Task: estimate the r2SCAN+rVV10 result for trigonal TaZrSTe3 (P3m1, no. 156).
Answer: volume per atom 26.7 Å³ per atom

Q: What does PBEsol give for tetragonal Be2SnPbAs4 (I-4, no. 82) (at 3 GPa)?
A: The volume per atom is 21.5 Å³ per atom.